{"compound": "clean (111) surface of copper", "system": "C atom (bonded to 3 H and Si; one of 3 alike) of intact adsorbed SiMe3(NH2), surface coverage 1.14 nm⁻²", "method": "RPBE ΔSCF on r²SCAN+rVV10 geometries", "remark": "its lab check passed, but had no case like this; the hole is probably overscreened in this small cell", "C 1s core-level binding energy relative to EF (calibrated against one experimental peak) [eV]": 284.39}
{"compound": "amorphous Ga-Zn oxide (Ga:Zn = 1:2)", "system": "Zn atom (neighbours O at 1.95, 1.97, 1.97, 2.12 and 2.37 Å; nearest metal Zn at 2.69 Å; 4.79 Å from the defect) at an O vacancy holding one H (charge 0; as H on metal; the missing O was bonded to 1 Ga and 2 Zn; nearest metals Zn at 1.2 Å, Ga at 1.7 Å, Zn at 2.5 Å, Zn at 3.3 Å and Ga at 3.4 Å)", "method": "HSE06 on r²SCAN geometries", "remark": "a learned potential made the glass; it may ionize in a larger cell; this form is never the stable one in HSE06", "s-channel spin population in the atom's projector augmented-wave sphere [electrons]": 0.004, "α minus β p-electron population in the atom's PAW sphere [electrons]": 0.003, "d-orbital spin population in the atom's PAW sphere [electrons]": 0.002}
{"compound": "perovskite SrTiO3 with 2 Na for Sr and 2 Nb for Ti in 8 formula units", "system": "one quasi-random cell, stress-free, space group P1, pseudocubic axes a ≤ b ≤ c", "method": "r²SCAN+rVV10", "remark": "not checked against measurements; functionals give different space groups; the cell is polar, so this may be a frozen ferroelectric's response; omits the quantum motion that keeps real SrTiO3 non-polar; includes local shifts around the defects", "P_ionic from formal oxidation states [μC/cm²]": 15.5}
{"compound": "a-In–Ga–Zn–O with cation ratio In:Ga:Zn = 2:1:1", "system": "Ga atom (with a share of the trapped electrons; neighbours O at 1.88, 1.92 and 1.99 Å; nearest metal Zn at 2.55 Å; 1.58 Å from the defect) at an O vacancy with one H 3.1 Å away (charge -1; as H on metal; the missing O was bonded to 1 Ga and 2 Zn; the metals nearest to the vacant site are Zn at 1.6 Å, Ga at 1.6 Å, Zn at 2.2 Å, Zn at 2.6 Å and In at 3.3 Å)", "method": "LAK on r²SCAN geometries", "remark": "such values missed their lab check; a learned potential made the glass; the structure isn't a minimum in HSE06; it may ionize in a larger cell; metals trap two of the electrons, and in HSE06 such forms are almost never as stable as charge +1", "⁷¹Ga quadrupolar coupling constant C_Q [MHz]": -20.8, "asymmetry parameter η of the electric field gradient tensor": 0.77}
{"compound": "Si0.5Ge0.5(100) with Si–OH and Ge–H on every dimer, alternating sides along the dimer row", "system": "N atom (in C8H26N4Sn; bonded to 2 C and Sn; accepting an H bond from O) of reacted Sn(NMe2)4 (turned into C8H26N4Sn (with H2 from the slab, on Ge)), surface coverage 0.82 nm⁻²", "method": "r²SCAN+rVV10", "remark": "one random arrangement of the alloy; other products may be lower", "N-C bond distance [angstrom]": 1.46, "N-Sn bond distance [angstrom]": 2.12, "accepted H-bond length (H···acceptor, O donor) [angstrom]": 1.69, "perpendicular height above the outermost heavy atom of the adsorbate-free substrate [angstrom]": 2.0}
{"compound": "gaseous SiI(NMe2)2", "system": "name: bis(dimethylamido)iodosilicon", "method": "binary-encounter-Bethe (BEB) theory on Hartree-Fock orbitals with an ωB97M-V threshold", "remark": "this method missed its lab check", "total electron-impact ionization cross section at the peak [Å²]": 23.3}
{"compound": "Pd atom dissolved interstitially in amorphous Si3N4", "system": "q = -1, midgap Fermi level, mean over the most stable site in each supercell", "method": "DFT (r2SCAN)", "remark": "not checked against measurements; a learned potential made the glass; the guest binds to a flaw of the glass in some cells; charge or spin leaves the guest in some cells; the glass settled further in some cells", "solution energy with bulk palladium as the reference state [eV]": 1.68, "formation energy with μ_Pd set to the energy of an isolated Pd atom [eV]": -2.42}
{"compound": "WSe2", "system": "recoiling Se atom, 2H polytype, bonded to 3 W, 150-atom cell at 0 K, at r2SCAN+rVV10's lattice, kicked along [0.8 -1 0.2 -0.14], 60° from pointing at a bonded neighbour, on a line that passes 1.5 Å from the Se atom 3.0 Å ahead, one trajectory after a recoil of 15.7 eV", "method": "DFT (r2SCAN)", "remark": "not checked against measurements", "stored defect energy after relaxation [eV]": 6.76}
{"compound": "AlCTi2", "space_group": "P63/mmc", "system": "Ca on the Ti site", "method": "optB86b-vdW on r²SCAN geometries", "remark": "not checked against measurements", "heat of solution of calcium (references: bulk Ca and bulk Ti) [eV]": 3.03}
{"compound": "orthorhombic (Pca2_1) Hf0.5Zr0.5O2(001) ferroelectric capacitor with Ti-terminated TiN(111) electrodes at zero bias", "system": "8 cation planes thick, ordered alloy, rock-salt TiN strained to fit the film, abrupt single-domain model, polarization counted from cubic fluorite, with Nb in place of the metal of the electrode's first plane at its top interface", "method": "TASK on r²SCAN+rVV10 geometries", "remark": "not checked against measurements; such voltages were far off in lab checks, mostly with the wrong sign", "(φn^top − φn^bottom)/e at zero displacement field [V]": 0.80}
{"compound": "amorphous SiO2 with 4.1 OH per nm²", "system": "band of the O-H stretch of hydrogen-bonded OH bonded to Si (2 modes per cell) at the reacting site before the step O-H* + O-MoOCl3* → (O)2MoOCl2* + HCl (earlier: MoOCl4 binds at O-H and loses Cl as HCl), 1.5 nm² cell", "method": "r²SCAN+rVV10", "remark": "such values missed their lab check in r2SCAN+rVV10; one small patch, and a learned potential made the glass; rough for a hydrogen-bonded group", "anharmonic frequency (Morse estimate) [1/cm]": 3384}
{"compound": "an adatom of Cr on free-standing monolayer 1T-HfS2", "method": "hybrid DFT (HSE06)", "remark": "such values missed their lab check", "charge-state transition level (+/2+) referenced to the VBM [eV]": 0.53, "charge-state transition level (+/2+) under the CBM [eV]": 1.66, "ε(+2/+1) − E_vac [eV]": -6.53, "charge-state transition level (0/+) referenced to the VBM [eV]": 1.86, "charge-state transition level (0/+) under the CBM [eV]": 0.33, "ε(+1/0) − E_vac [eV]": -5.20}
{"compound": "beta-Ga2O3", "space_group": "C2/m", "system": "Zr on the Ga site next to Li on the Ga site, charge 0, spin 1/2, on the Ga site with 4 O at a mean 1.84 Å and the Ga site with 6 O at a mean 2.00 Å, about C1 symmetry, nucleus: Ga with 4 O at 1.83 to 1.86 Å, 3.28 Å from the atom with the most spin", "method": "r²SCAN on HSE06 geometries", "remark": "the isotropic part lacks core polarization; in a test radical the isotropic part was over 25% off the all-electron value", "A_iso(⁶⁹Ga) [MHz]": -22.5, "axial hyperfine coupling constant b of ⁶⁹Ga (with A∥ = a + 2b) [MHz]": 0.66}
{"compound": "NV2", "space_group": "P-31m", "system": "V_N–B complex, lowest-energy N site, B with 6 V neighbours, incl. vacancy formation energy, μ(B) from α-B (rhombohedral), μ(N) from elemental N", "method": "PBEsol on rescaled r²SCAN geometries", "remark": "not checked against measurements", "solution energy E_sol excluding zero-point energy [eV]": 2.51}
{"compound": "Si2H6* → SiH3SiH2* + H* on a RuSi(110) slab (CsCl type, Ru/Si-terminated) with a preadsorbed Si coverage of 14.4 nm⁻²", "system": "periodic surface cell of 0.97 square nanometres", "method": "optB88-vdW//rev-vdW-DF2", "remark": "not checked against measurements; the surface itself rearranges", "reaction energy relative to isolated adsorbed species, without coadsorbate interactions [eV]": -0.60}
{"compound": "rock salt ZnO with Hf on 2.08% of the cation sites and compensating vacancies on 2.08% of the cation sites", "system": "stress-free, one quasi-random Zn46HfO48 cell", "method": "DFT (LDA)", "remark": "the same calculation in HSE06 missed its lab check", "theoretical band gap (counting any defect levels) [eV]": 1.10}
{"compound": "wurtzite ZnO", "space_group": "P63mc", "system": "Rh on Zn's site, charge +1, spin 1, about C3v symmetry, nucleus: Zn with 4 O at 1.94 to 2.01 Å, 2.99 Å from the atom with the most spin, mean of 3 alike", "method": "r²SCAN on HSE06 geometries", "remark": "the isotropic part lacks core polarization", "isotropic part of the zinc-67 hyperfine coupling [MHz]": -2.35, "⁶⁷Zn dipolar hyperfine coupling T (A∥ = a_iso + 2T) [MHz]": 0.12}
{"compound": "decomposition of adsorbed BOC(CF3)(CHC(CF3)(O)) to adsorbed hexafluoroacetylacetonate and an adsorbed boron atom on Rh(100)", "system": "hfac: hexafluoroacetylacetonate", "method": "harmonic transition-state theory on optB88-vdW//rev-vdW-DF2", "remark": "the same calculation in rev-vdW-DF2 missed its lab check on barriers", "log10 of the rate constant of the forward reaction in s⁻¹ at 200 °C": 1.8, "log10 of the rate constant of the forward reaction in s⁻¹ at 300 °C": 3.8, "log10 of the rate constant of the forward reaction in s⁻¹ at 400 °C": 5.2, "log10(k_rev/s⁻¹) at 300 °C, per site at unit coverages": 4.8}
{"compound": "CZr", "space_group": "Fm-3m", "system": "Si on the C site", "method": "RPBE on r²SCAN geometries", "remark": "not checked against measurements", "heat of solution of silicon (references: bulk Si, diamond-phase carbon) [eV]": 2.49}
{"compound": "SiO2/Si(110)", "system": "Si atom (bonded to 1 P at 2.34 Å and 3 Si at 2.35 to 2.40 Å; bonded to the added P; 0.8 Å into the Si from the interface) at a Si dangling bond (backed by two O and one Si) with P in place of the Si (charge 0; 1.5 Å into the amorphous SiO2 from the interface) in a stack", "method": "r²SCAN ΔSCF on HSE06 geometries", "remark": "atoms' shifts narrowly missed their lab check; one small model of the interface; the frozen core made Si's shifts 12% too large in test molecules", "Si 2p binding energy minus its mean over interior atoms of the silicon without the defect [eV]": -0.13}
{"compound": "amorphous indium-zinc oxide (1:5 In:Zn)", "system": "Zn atom (bonded to 4 O; 3.41 Å from the defect) at an O vacancy with one H 2.6 Å away (charge +1; as H on metal; the missing O was bonded to 1 In and 3 Zn; the metals nearest to the vacant site are Zn at 2.4 Å, Zn at 2.6 Å, Zn at 2.7 Å, In at 2.9 Å and Zn at 3.1 Å)", "method": "DFT (r2SCAN)", "remark": "not checked against measurements; a learned potential made the glass; includes a lasting rearrangement of the glass; without the cell's charged background, about 0.2 eV higher per unit of positive charge; with the core hole its sign may differ", "Zn 1s binding energy shift in the initial-state approximation, relative to the Zn mean in the pristine film [eV]": 0.15, "initial-state ΔBE(Zn 1s) vs. the same atom without the defect [eV]": 0.01}
{"compound": "hydroxylated monoclinic HfO2(001), with 7.6 bridging OH per nm²", "system": "band of the O-H stretch of OH bonded to two Hf (one mode per cell) at the reacting site before the step O-H* + O-MoO2Cl* → (O)2MoO2* + HCl (earlier: MoO2Cl2 binds at O-H and loses Cl as HCl), 1.1 nm² cell", "method": "rev-vdW-DF2", "average interatomic distance in the bonds that stretch [angstrom]": 0.970}
{"compound": "a-InGaZnO4 cooled at a rate of 270 × 10¹² K/s", "system": "Ga atom (neighbours O at 1.87, 1.87 and 1.87 Å; H at 1.53 Å; nearest metal Zn at 3.02 Å; 1.53 Å from the defect) at an O vacancy with one H 4.6 Å away (charge +1; as H on metal; the missing O was bonded to 1 In and 3 Zn; the metals nearest to the vacant site are Zn at 1.9 Å, Zn at 2.3 Å, In at 2.6 Å, Zn at 2.9 Å and Ga at 3.2 Å)", "method": "LAK ΔSCF on r²SCAN geometries", "remark": "not checked against measurements; a learned potential made the glass; includes a lasting rearrangement of the glass; without the cell's charged background, about 0.2 eV higher per unit of positive charge", "Ga 2p binding energy relative to the average for gallium in the defect-free film [eV]": -0.79}
{"compound": "Si40O70 model of amorphous SiOₓ with x = 1.75", "system": "one NH3 molecule, at one cell's bottleneck, in a ring of 7 Si and 6 O atoms, centred 2.39 Å from the nearest atom of the undisturbed glass, closest contact H to O 2.02 Å", "method": "r²SCAN on r²SCAN+rVV10 geometries", "remark": "not checked against measurements; the glass is a bond-switching model", "ETS − E_gas for permeation (TS: highest point of the easiest path through the glass, gas: free-gas reference state) [eV]": 0.54, "diffusion barrier (highest point on the lowest-barrier path through the glass, relative to the lowest-energy site) [eV]": 1.03}
{"compound": "interstitial C near the interface of Al2O3 on 4H-SiC(0001)", "system": "0.6 Å into the amorphous Al2O3 from interface 2, the C face, (000-1), of 4H-SiC against Al2O3, bonded to 1 C + 1 O at charge +2, bonded to 1 Al + 1 C + 1 O at charge -4", "method": "DFT (r2SCAN)", "remark": "one site in one model; one charge is only metastable; includes a wider rearrangement of the stack; the same calculation in HSE06 missed its lab check", "position of the +2/0 charge transition level relative to the valence-band maximum of 4H-SiC [eV]": -0.76, "position of the +1/0 charge transition level relative to the valence-band maximum of 4H-SiC [eV]": -1.86}
{"compound": "reaction Ir(EtCp)(CO)2* → Ir(CO)2* + (EtCp)* on Ir(111) precovered with 5.6 CO per nm²", "system": "periodic surface cell of 1.61 square nanometres", "method": "harmonic transition-state theory on optB88-vdW//rev-vdW-DF2", "remark": "the same calculation in rev-vdW-DF2 missed its lab check on clean surfaces' barriers; may be too fast, as any rise to the separated fragments isn't counted", "log10 of the rate constant of the forward reaction in s⁻¹ at 200 °C": 10.7, "log10 of the rate constant of the forward reaction in s⁻¹ at 300 °C": 11.2, "log10 of the rate constant of the forward reaction in s⁻¹ at 400 °C": 11.6}
{"compound": "amorphous indium-gallium oxide (1:2 In:Ga)", "system": "In atom (bonded to 5 O; 2.87 Å from the defect) at interstitial H (charge +1; as a hydroxyl; nearest metals Ga at 2.5 Å, In at 2.9 Å, In at 2.9 Å, Ga at 3.0 Å and Ga at 3.2 Å)", "method": "LAK on r²SCAN geometries", "remark": "such values missed their lab check, which had only other elements; a learned potential made the glass; the structure isn't a minimum in HSE06", "C_Q(¹¹⁵In) [MHz]": -218}
{"compound": "4H-CSi", "system": "O on the C site next to antisite C on the Si sublattice, 4H polytype, charge +1, Cs symmetry, local vibrational mode: the 3rd highest of 3, mostly of atoms other than the defect's C and O, in a phonon gap", "method": "HSE06 at r²SCAN's lattice", "remark": "its lab check passed, but had no case like this", "harmonic vibrational frequency [1/cm]": 709}
{"compound": "a-In–Ga–Zn–O with cation ratio In:Ga:Zn = 1:1:2", "system": "O atom (bonded to 2 In and 2 Zn; 3.82 Å from the defect) at an O vacancy (charge 0; the missing O was bonded to 1 In and 2 Zn; nearest metals Zn at 1.6 Å, Zn at 1.6 Å, In at 2.1 Å, Zn at 2.8 Å and In at 3.0 Å)", "method": "DFT (r2SCAN)", "remark": "such values missed their lab check; a learned potential made the glass", "C_Q(¹⁷O) [MHz]": 2.28, "asymmetry parameter η of the electric field gradient tensor": 0.48}
{"compound": "a-In–Ga–Zn–O with cation ratio In:Ga:Zn = 3:1:2", "system": "O atom (of a hydroxyl; neighbours Zn at 1.88 Å (which has 4 O), Zn at 1.97 Å (5 O); H at 0.972 Å; 0.97 Å from the defect) at interstitial H (charge +1; as a hydroxyl; nearest metals Zn at 2.3 Å, Zn at 2.5 Å, Zn at 2.8 Å, Ga at 3.1 Å and Zn at 3.1 Å)", "method": "HSE06 on r²SCAN geometries", "remark": "such values missed their lab check; a learned potential made the glass; the sign means little, as η is near 1", "C_Q(¹⁷O) [MHz]": 6.69, "asymmetry parameter η of the electric field gradient tensor": 0.89}
{"compound": "polar orthorhombic (Pca21) Hf0.5Zr0.5O2 with Al on 9.38% of the cation sites and V on 9.38% of the cation sites", "system": "stress-free, one quasi-random Hf13Zr13Al3V3O64 cell, single domain, axis 1 the long one and 3 along the polarization as counted from fluorite", "method": "DFT (LDA)", "remark": "not checked against measurements", "elastic stiffness coefficient c11 (Voigt notation) [GPa]": 315, "elastic stiffness coefficient c22 (Voigt notation) [GPa]": 354, "elastic stiffness coefficient c33 (Voigt notation) [GPa]": 354, "elastic stiffness coefficient c23 (Voigt notation) [GPa]": 124, "elastic stiffness coefficient c13 (Voigt notation) [GPa]": 102, "elastic stiffness coefficient c12 (Voigt notation) [GPa]": 134}
{"compound": "amorphous gallium-zinc oxide (1:5 Ga:Zn)", "system": "O atom (bonded to 1 Ga and 2 Zn; to 2 Ga and 2 Zn without the defect; 2.33 Å from the defect) at an O vacancy holding one H (charge -1; as H on metal; the missing O was bonded to 1 Ga and 3 Zn; nearest metals Ga at 1.6 Å, Zn at 1.7 Å, Zn at 2.1 Å, Zn at 2.2 Å and Zn at 3.0 Å)", "method": "DFT (r2SCAN)", "remark": "not checked against measurements; a learned potential made the glass; it may ionize in a larger cell; metals trap two of the electrons, and in HSE06 such forms are almost never as stable as charge +1; without the cell's charged background, about 0.2 eV higher per unit of positive charge; with the core hole its sign may differ", "O 1s binding energy shift in the initial-state approximation, relative to the O mean in the pristine film [eV]": -0.18, "initial-state ΔBE(O 1s) vs. the same atom without the defect [eV]": -0.46}